{"compound": "Ru(0001), with a full layer of H in fcc hollows", "system": "reaction Hf(MeCp)2Me(OMe) → Hf(MeCp)2(OMe)* + Me* (Hf(MeCp)2Me(OMe) = methoxo(methyl)bis(methylcyclopentadienyl)hafnium), 1.01 nm² cell", "method": "rev-vdW-DF2//r²SCAN+rVV10", "remark": "r2SCAN+rVV10 missed its lab check on barriers; from a constrained structure, not a true saddle", "transition-state energy referenced to the reactants at infinite separation [eV]": 0.17}
{"compound": "OH-terminated amorphous Al₂O₃ (7.2 OH nm⁻²)", "system": "reaction O-[C8H11O2Si]* + MoO2Cl2 → O-MoO2Cl* + [C8H11O2Si]Cl at a full inhibitor layer of trimethoxy(phenyl)silane (bound by SiPh(OMe)3 + H* → SiC8H11O2* + CH4O; 1.8 per nm²), less one molecule per cell,, 1.11 nm² cell", "method": "HSE06-D3(BJ)//r²SCAN+rVV10", "remark": "not checked against measurements; one patch of a glass that a learned potential made; the slab has a lower form", "ΔE_r for forming the adsorbed products from the non-interacting reactants [eV]": -0.65}
{"compound": "bare TiN(100)", "system": "reaction AlH3(NMe3) → AlH3* + NMe3* (AlH3(NMe3) = trihydrido(trimethylamine)aluminium) at a full inhibitor layer of aniline (bound by aniline → C6H6N* + ½ H2; 4.5 per nm²), 1.78 nm² cell, gas at 10 Pa", "method": "transition-state theory on rev-vdW-DF2//r²SCAN+rVV10", "remark": "not checked against measurements; a by-product's leaving isn't counted; a higher saddle may lie on the way; from a constrained structure, not a true saddle; its electronic state is in doubt; other bonds change too; the inhibitors move aside, over an unknown barrier; the product can fall back, so it assumes a further step that takes 1 s; with estimated vibrations", "base-10 logarithm of the per-site net rate in s⁻¹ at 150 °C, assuming no competing reactions": -28.2, "base-10 logarithm of the per-site net rate in s⁻¹ at 250 °C, assuming no competing reactions": -22.8, "base-10 logarithm of the per-site net rate in s⁻¹ at 350 °C, assuming no competing reactions": -20.9}
{"compound": "hydroxylated monoclinic ZrO2(-111), with 4.5 bridging OH per nm², carrying the product of O-H* + MoCp2H2 → O-MoH2(C5H5)* + CpH", "system": "reaction MoH2(C5H5)* + H2 → MoH3* + CpH, 1.33 nm² cell", "method": "ωB97M-V//r²SCAN+rVV10", "remark": "not checked against measurements; the saddle covers only part of the step", "activation energy from the adsorbed state [eV]": 0.81, "transition-state energy referenced to the reactants at infinite separation [eV]": 0.62, "maximum barrier from a local minimum on the reaction path [eV]": 0.77}
{"compound": "amorphous SiO2 with 4.1 OH per nm²", "system": "reaction Mo(MeCp)(CO)2(NO) → Mo(MeCp)(CO)(NO)* + CO (Mo(MeCp)(CO)2(NO) = dicarbonyl(methylcyclopentadienyl)(nitrosyl)molybdenum) at a full inhibitor layer of (dimethylamino)trimethylsilane (bound by SiMe3(NMe2) + H* → SiC3H9* + C2H7N; 2.8 per nm²), less one molecule per cell,, 1.45 nm² cell", "method": "ωB97M-V//r²SCAN+rVV10", "remark": "not checked against measurements; one patch of a glass that a learned potential made; the slab has a lower form", "ΔE_r for forming the adsorbed products from the non-interacting reactants [eV]": 0.36, "ΔE_rxn (separated reactants → separated products) [eV]": 0.56}
{"compound": "OH-terminated amorphous HfO₂ (6.7 OH nm⁻²)", "system": "reaction O-H* + Hf(NMe2)4 → O-Hf(NMe2)3* + HNMe2 (Hf(NMe2)4 = tetrakis(dimethylamido)hafnium) at a full inhibitor layer of dichlorodimethylsilane (bound by SiMe2Cl2 + H* → SiC2H6Cl* + HCl; 3.3 per nm²), 1.19 nm² cell", "method": "r²SCAN+rVV10", "remark": "not checked against measurements; one patch of a glass that a learned potential made", "transition-state energy referenced to the reactants at infinite separation [eV]": 1.79, "activation energy from the adsorbed state [eV]": 2.53, "change in transition-state energy due to the inhibitor (inhibited − uninhibited, most favorable site on each) [eV]": 3.84}
{"compound": "bare Cu(111)", "system": "reaction Si(NCO)4 → Si(NCO)3* + NCO*, 0.88 nm² cell", "method": "rev-vdW-DF2//r²SCAN+rVV10", "remark": "not checked against measurements", "ΔE_r for forming the adsorbed products from the non-interacting reactants [eV]": -0.45}
{"compound": "clean W(110) surface", "system": "triethylaluminium adsorbed on a full inhibitor layer of butanethiol (bound by BuSH → C4H9S* + ½ H2; 6.1 per nm²), 1.48 nm² cell", "method": "transition-state theory on optB88-vdW//r²SCAN+rVV10", "remark": "not checked against measurements; with estimated vibrations", "decadic logarithm of the molecular desorption rate constant in s⁻¹ at 150 °C": 10.8, "decadic logarithm of the molecular desorption rate constant in s⁻¹ at 250 °C": 12.1, "decadic logarithm of the molecular desorption rate constant in s⁻¹ at 350 °C": 12.9}